First-principles data

| Formula | Case | Theory | Remark | Result |
|---|---|---|---|---|
| gas-phase dissociative ionization e⁻ + RhCp(CO)2 → Rh(CO)2⁺ + Cp + 2 e⁻ | - | B2GP-PLYP-D3(BJ)//ωB97X-D3(BJ) | not checked against measurements; a ground state's spin is unsure | thermochemical threshold energy at 0 K 12.07 eV |
| a-SiO2 with a surface OH coverage of 4.1 per nm² | reaction O-[C4H12NSi]* + Ru(acac)3 → O-Ru(acac)2* + [C4H12NSi]acac (Ru(acac)3 = tris(acetylacetonato)ruthenium) at a full inhibitor layer of bis(dimethylamino)dimethylsilane (bound by SiMe2(NMe2)2 + H* → SiC4H12N* + C2H7N; 2.1 per nm²), less one molecule per cell,, cell footprint 1.45 nm² | optB88-vdW//r²SCAN+rVV10 | not checked against measurements; one patch of a glass that a learned potential made; the reference layer relaxed to a lower form; the slab has a lower form | transition-state energy (relative to the separated reactants) 1.92 eV; activation barrier (from the adsorbed state) 3.62 eV; reaction energy (from the separated reactants to the adsorbed products) 0.74 eV; reaction energy (from the separated reactants to the separated products) 1.54 eV |
| amorphous InGaZnO4 | In atom (neighbours O at 2.07, 2.16, 2.18, 2.20 and 2.52 Å; H at 1.86 Å; nearest metal Ga at 3.01 Å; 1.86 Å from the defect) at an O vacancy holding one H (charge -1; as H on metal; the missing O was bonded to 3 In; nearest metals In at 1.9 Å, In at 2.0 Å, In at 2.2 Å, Zn at 3.0 Å and In at 3.1 Å) | r²SCAN ΔSCF | not checked against measurements; a learned potential made the glass; it may ionize in a larger cell; metals trap two of the electrons, and in HSE06 such forms are almost never as stable as charge +1; without the cell's charged background, about 0.2 eV higher per unit of positive charge | core-level In 3d binding-energy shift (relative to its element's mean in the defect-free film) -0.07 eV |
| HNMe2 adsorbed on bare Si(100), with buckled dimers (p(2×2)) | molecular adsorption, coverage 0.85 nm⁻² | r²SCAN+rVV10 | - | shortest bond from adsorbate N to surface Si 1.94 Å; largest change in C-N bond length on adsorption 0.034 Å; largest change in C-H bond length on adsorption -0.014 Å; largest change in N-H bond length on adsorption 0.013 Å |
| hcp-Ru STGB (10-11)[1-210] with Co solute | Ru substitutional site, 1.9 Å off the boundary plane, 1 solute/0.66 nm² | DFT-r2SCAN | this method missed its lab check | segregation energy from a substitutional site in bulk Ru (negative if bound) -0.10 eV |
| a-HfO2 with a surface OH coverage of 6.7 per nm² | reaction O-[C3H9Si]* + Hf(NMe2)4 → O-Hf(NMe2)3* + [C3H9Si]NMe2 (Hf(NMe2)4 = tetrakis(dimethylamido)hafnium) at a full inhibitor layer of (diethylamino)trimethylsilane (bound by SiMe3(NEt2) + H* → SiC3H9* + C4H11N; 2.5 per nm²), less one molecule per cell,, 1.19 nm² supercell, gas pressure 10 Pa | transition-state theory on rev-vdW-DF2//r²SCAN+rVV10 | not checked against measurements; an unconfirmed saddle; one patch of a glass that a learned potential made; other bonds change too; with estimated vibrations | log10 of the rate constant of the reaction from the adsorbed state in s⁻¹ (250 °C) -7.1 |
| W–ligand bond scission on W(110) (W((CH3)3CN)2* → W((CH3)3CN)* + (CH3)3CN*) | - | harmonic transition-state theory on r²SCAN+rVV10//rev-vdW-DF2 | the same calculation in rev-vdW-DF2 missed its lab check on barriers; a bond is so stretched that an adsorbate may be little more than its pieces; a ligand is bound by another atom than usual; no saddle, and the path may rise further | log10 of the backward rate constant in s⁻¹ (300 °C, per site at unit coverages) -0.9 |
| HF* → F* + H* on O-precovered Mo(110) (10.7 O/nm²) | 1.12 nm² of surface per periodic cell | harmonic transition-state theory on rev-vdW-DF2 | this method missed its lab check on clean surfaces' barriers; the layer rearranges into a lower form than its reference; the layer has a lower arrangement that the search missed | log10 of the backward rate constant in s⁻¹ (300 °C, per site at unit coverages) -3.0 |
| CH3CHCH2/NbSi2(10-12) (Si-terminated) | - | RPBE//rev-vdW-DF2 | the same calculation in rev-vdW-DF2 missed its lab check | adsorption energy (negative if bound) -0.23 eV; formation energy (against CH4(g) and H2(g)) 2.81 eV |
| the gas-phase reaction InCl2(StBu) → InCl2 + StBu | - | a collision-limit estimate on PBE0-D3(BJ) | not checked against measurements | log10 of an upper bound on the high-pressure rate constant in s⁻¹ (200 °C) -10.9; log10 of an upper bound on the high-pressure rate constant in s⁻¹ (300 °C) -5.5; log10 of an upper bound on the high-pressure rate constant in s⁻¹ (400 °C) -1.8 |
| sapphire (alumina) | Ga_{Al}, most stable geometry for each charge state | HSEsol | not checked against measurements | transition level above valence band (+1/0) 0.11 eV; pressure coefficient of the transition level's height above the valence band (+1/0) -10 meV/GPa; pressure coefficient of the transition level's depth below the conduction band (+1/0) 59 meV/GPa |
| electron-induced loss of a singly charged bromine cation from gas-phase AsOBr3 leaving neutral AsOBr2 and 2 free electrons | - | PBE0-D3(BJ)//ωB97X-D3(BJ) | not checked against measurements | thermochemical threshold energy at 0 K 13.94 eV |